Crystal  Symmetry  Method  V/N [Å3/atom]
AsCd2I  No. 160  PBEsol  32.7